First-principles data

## Mg-La-Ru compound MgLaRu (space group P31m), neutral Va_La defect, 27-atom cell, from the pure elements
HSE06 results
remark: doubtful: it includes the strain energy of another functional's geometry
defect formation enthalpy ΔH_f: 3.7 eV

## Zr-Pd-Ag compound Zr4PdAg (space group P4/mmm), neutral Va_Zr defect (13-fold site), 24-atom cell
optB88-vdW results
near-Fermi-level density of states (DOS, window half-width ≈ 0.4 eV): 0.806 states/eV per atom

## B2TeSeS2 (space group P-1)
rVV10 results
remark: doubtful: the cell and its end members may not have kept one structure
energy relative to the composition-weighted average of BSeS and BTeS in their P-1 forms: 2.360 meV atom⁻¹

## A15 V3Ir (space group Pm-3n), Pt_Ir defect, 12.5% Pt
MS1 results
near-Fermi-level density of states (DOS, window half-width ≈ 0.4 eV): 0.731 states/eV per atom

## Sc-Ag compound Sc2Ag3 (space group I4/mmm), Cd_Ag defect (next to 9 Ag and 5 Sc), 1 in 15
vdW-DF-C09 results
remark: doubtful: it includes the strain energy of another functional's geometry
substitution energy E_sub: 0.0 eV

## Ag-Al compound Ag7Al (space group Fm-3m), neutral Al_i defect, 32-atom cell
r2SCAN results
maximum atomic displacement in the host lattice: 1.200 angstrom

## Sc3PdAg3O8 (space group C2/m), neutral Sc vacancy (site 2 of 2), 30-atom cell
PBEsol results
remark: doubtful: the cell isn't fully relaxed
theoretical largest energy gap near the Fermi level: 0.254 eV
theoretical ε(lowest unoccupied) − ε(highest occupied): 0.000 eV

## Pt-Pd-Al compound Pt2PdAl (space group Fmmm), Sn_Al defect, 1 in 8
r2SCAN results
substitution energy E_sub: 1.3 eV

## Zr-Nb-Ga compound ZrNbGa (space group P4/nmm), (100) surface, 3.8 Å film
r²SCAN+D3(BJ)-ATM results
vacuum work function: 3.8 eV

## cubic BaZrO3 (space group Pm-3m)
PBEsol results
theoretical largest energy gap near the Fermi level: 3.132 eV
theoretical ε(lowest unoccupied) − ε(highest occupied): 3.132 eV
experiment: band gap = 5.3 eV (cubic perovskite)

## Cs2AgVS4 (space group Fddd), Sn substituting for V, 1 in 4
r2SCAN results
theoretical largest energy gap near the Fermi level: 1.585 eV
theoretical ε(lowest unoccupied) − ε(highest occupied): 0.000 eV

## Ca-La-Co compound CaLaCo4 (space group F-43m), neutral La_Ca defect, 24-atom cell
r2SCAN results
near-Fermi-level density of states (DOS, window half-width ≈ 0.4 eV): 0.894 states/eV per atom
spin polarization near the Fermi level: -61.03 %
net spin magnetic moment per cell: 17.86 μ_B
largest local spin magnetic moment μ_spin: 1.607 μ_B

## CoGe2 (space group C2/m), (100) surface, 10.8 Å film
HISS results
theoretical VBM–CBM gap: 0.0 eV
experiment: bulk CoGe2 (phase not stated): band gap = 0 eV (metallic, no gap)

## zinc-blende InAs (space group F-43m), Si substituting for As, 1 in 16
HSE06 results
remark: doubtful
net spin magnetic moment per cell: 3 μ_B

## TiIr3 (space group P63/mmc)
r²SCAN+SOC results
near-Fermi-level density of states (DOS, window half-width ≈ 0.2 eV): 0.832 states/eV per atom

## MgGa2GeN4 (space group I-42m), (100) surface, 11.4 Å film
r²SCAN+SOC results
theoretical VBM–CBM gap: 0.4 eV